First-principles data

[DFT (PBEsol)] MgSc₂B₆(101̄0) slab (space group No. 191), 9.3 Å slab: surface energy = 3.12 J/m²
[PET-OMAD-S (machine-learned potential)] Zr₂TiSi₂ (space group No. 127): volume = 17.2 Å³ per atom
[hybrid DFT (HSE06)] Pb₂SeTe(100) slab (space group No. 31), 11.4 Å slab: electron affinity = 3.90 eV
[r²SCAN+SOC] CrTaC₂(110) slab (space group No. 123), 8.6 Å slab (remark: doubtful): work function = 4.06 eV
[DFT (PBEsol)] InGaSe₃(010) slab (space group No. 9), 17.9 Å slab: electron affinity = 4.71 eV
[r²SCAN+SOC] Mo3Si4 (space group I4/mmm): density of states within about 0.4 eV of the Fermi level = 0.249 states/eV per atom
[DFT (PBEsol)] Co₂NiCu (space group No. 119): lattice constant a = 3.511 Å, lattice constant c = 6.895 Å, density = 9.384 g/cm³, mean distance to the nearest neighbour = 2.460 Å, shortest distance between two atoms = 2.460 Å
[r²SCAN+rVV10] CsRu₂As₂ (space group No. 139), neutral O at an interstitial site (Oᵢ), calculated in a cell of 25 atoms: density of states within about 0.4 eV of the Fermi level = 0.651 states/eV per atom
[optPBE-vdW] Zr5GeSb3 (space group P63/mcm), Al substituting for Ge, 1 in 4 (remark: doubtful: it includes the strain energy of another functional's geometry): substitution energy = 0.57 eV
[r²SCAN+rVV10] beta′-MoO3 (space group P21/c), Ru substituting for Mo (site 2 of 2), 1 in 8: net spin moment of the cell = 2 μB, largest spin moment on one atom = 0.857 μB
[DFT (r2SCAN)] tetragonal SrHfO₃ (space group No. 140), Mo at the Sr position (Mo_{Sr}), 1 in every 8 substituted: lattice constant a = 5.728 Å, lattice constant c = 8.233 Å, change in volume per atom = -1.232 %
[DFT (r2SCAN)] Sr₅Ag₂Zn (space group No. 69): density of states within about 0.4 eV of the Fermi level = 0.752 states/eV per atom
[PBEsol+U] RbMgCrF6 (space group P312), (11-20) surface, 5.2 Å film: electron affinity = 4.45 eV
[DFT (PBEsol)] Ga₄AlAsSb₄ (space group No. 160), In at the Al position (In_{Al}), 1 in every 4 substituted: density of states within about 0.4 eV of the Fermi level = 0.058 states/eV per atom
[hybrid DFT (HSE06)] NiSnBi, (112̄0)-cut slab, ~8 Å thick, indexed on the ordered crystal's axes, outermost Sn replaced by In: density of states within about 0.2 eV of the Fermi level = 0.534 states/eV per atom
[rMS-RPBEl] NiAs-type AlAs (space group No. 194), Li at the Al position (Li_{Al}), 1 in every 18 substituted (remark: doubtful: it includes the strain energy of another functional's geometry): substitution energy = 0.09 eV
[r²SCAN+rVV10] Co₁₂HfTiSi₈ (space group No. 187): volume = 11.4 Å³ per atom
[DFT (r2SCAN)] SnGe4S3Te2 (space group R3m), (11-20) surface, 8.1 Å film: ionization potential = 4.92 eV
[EV93] IrRh₄(110) slab (space group No. 87), 4.2 Å slab: work function = 3.96 eV
[hybrid DFT (HSE06)] Ni₄InSn₆(001) slab (space group No. 121), 4.7 Å slab: calculated band gap = 0.00 eV
[DFT (LDA)] Cu₄Al(101̄1) slab (space group No. 164), 9.0 Å slab: work function = 4.73 eV
[r²SCAN+SOC] V₃Ru(001) slab (space group No. 63), 6.3 Å slab: density of states within about 0.2 eV of the Fermi level = 1.232 states/eV per atom
[DFT (r2SCAN)] InGa₂Al₅N₈ (space group No. 156), neutral Al vacancy (V_{Al}) (site 5 of 5), calculated in a cell of 64 atoms: mean outward shift of the defect site's first shell of neighbours = 0.220 Å, largest shift of a host atom = 0.223 Å
[PBEsol+SOC] Sc₂AgSi₂ (space group No. 127): density of states within about 0.4 eV of the Fermi level = 0.492 states/eV per atom
[MACE-MPA-0 (machine-learned potential)] Hf₂WIrO₈ (space group No. 35): shear modulus (Hill average) = 67.34 GPa, Young's modulus (Hill average) = 182.9 GPa, Poisson's ratio (Hill average) = 0.358, longitudinal speed of sound in a polycrystal = 5.587 km/s, transverse speed of sound in a polycrystal = 2.626 km/s, elastic Debye temperature = 382.2 K
[PET-OMAD-S (machine-learned potential)] Zr₂In (space group No. 194): bulk modulus = 101 GPa
[HISS] Cu₂SiSe₃(010) slab (space group No. 44), 11.5 Å slab: calculated smallest direct gap = 1.003 eV
[DFT (r2SCAN)] Nb₃MoCN₂(100) slab (space group No. 71), 6.5 Å slab: surface energy = 1.81 J/m²
[r²SCAN+D3(BJ)] InGaS₂Se (space group No. 36), 2D sheet, layer count 1: electron affinity = 4.39 eV
[DFT (LDA)] Ba₂AuS₂Br (space group No. 166) (remark: doubtful): hole mass (harmonic mean over directions) = 2.640 m_e
[DFT (LDA)] Ti₂WMoC₄(112̄0) slab (space group No. 160), 7.6 Å slab (remark: doubtful: it includes the strain energy of another functional's geometry): surface energy = 3.51 J/m²
[SG4] Cu3AsS2Se2 (space group Fmm2), P substituting for As, 1 in 4 (remark: doubtful: it includes the strain energy of another functional's geometry): substitution energy = -0.28 eV